Simulation summary

Compound & Symmetry & System & Method & Longitudinal elastic constant cl (input to AMSET) [GPa] \\
\hline
Ga4Na3CsSb16 & Pm & temperature: 600, bands: hse06, carriers: electrons, doping: 19 & strained cells' stresses (r2SCAN+rVV10) & 48 \\
HfPb2Se4 & Pbam & temperature: 900, bands: hse06, carriers: electrons, doping: 19 & strained cells' stresses (r2SCAN+rVV10) & 60 \\
ZnHg3S4 & I-42m & temperature: 600, bands: hse06, carriers: electrons, doping: 19 & strained cells' stresses (r2SCAN) & 88 \\
GeI2 & P63/mmc & temperature: 600, bands: hse06, carriers: electrons, doping: 19 & strained cells' stresses (r2SCAN+D4) & 24 \\
CuAuAl2Te4 & I-42m & temperature: 600, bands: hse06, carriers: electrons, doping: 19 & strained cells' stresses (r2SCAN) & 87 \\
thallium indium diselenide & I4/mcm & - & strained cells' stresses (r2SCAN+rVV10) & 54 \\
HgS & C2/c & temperature: 600, bands: hse06, carriers: electrons, doping: 19 & strained cells' stresses (r2SCAN) & 33 \\
Ga3InO6 & Cm & temperature: 300, carriers: electrons, doping: 19 & DFT (r2SCAN) & 252 \\
MgAg2GeTe4 & I-42m & temperature: 300, bands: hse06, carriers: holes, doping: 19 & strained cells' stresses (r2SCAN+rVV10) & 62 \\
IrRhS3 & R-3 & temperature: 600, bands: hse06, carriers: holes, doping: 19 & strained cells' stresses (r2SCAN+rVV10) & 290 \\
AlHg2CuTe4 & Pmn2_1 & temperature: 300, bands: hse06, carriers: electrons, doping: 19 & strained cells' stresses (r2SCAN) & 71 \\
calcium antimonide & P-3m1 & temperature: 900, bands: hse06, carriers: holes, doping: 19 & strained cells' stresses (r2SCAN) & 53 \\
Pb2SnGeTe4 & Cm & temperature: 600, bands: hse06, carriers: electrons, doping: 19 & strained cells' stresses (r2SCAN+rVV10) & 63 \\
Bi2TeS2 & R3m & temperature: 900, bands: hse06, carriers: holes, doping: 19 & strained cells' stresses (r2SCAN+rVV10) & 62 \\
Te8S & C2 & temperature: 300, bands: hse06, carriers: holes, doping: 19 & strained cells' stresses (r2SCAN+rVV10) & 40 \\
copper(III) oxide & Fdd2 & temperature: 900, bands: hse06, carriers: electrons, doping: 19 & strained cells' stresses (r2SCAN) & 193 \\
AgHg2AlTe4 & I-42m & temperature: 300, bands: hse06, carriers: holes, doping: 19 & strained cells' stresses (r2SCAN+rVV10) & 66 \\
CuAgSiTe3 & Cc & temperature: 600, bands: hse06, carriers: electrons, doping: 19 & strained cells' stresses (r2SCAN) & 79 \\
ZnCdHg2S4 & I-42m & temperature: 600, bands: hse06, carriers: holes, doping: 19 & strained cells' stresses (r2SCAN+rVV10) & 90 \\
Sn5BaS6 & P2_1 & temperature: 600, bands: hse06, carriers: holes, doping: 19 & strained cells' stresses (r2SCAN+rVV10) & 64 \\
Zn2AgBO4 & I-42m & - & strained cells' stresses (r2SCAN) & 230 \\
Re5NbTe8 & P1 & temperature: 600, bands: hse06, carriers: holes, doping: 19 & strained cells' stresses (r2SCAN+rVV10) & 89 \\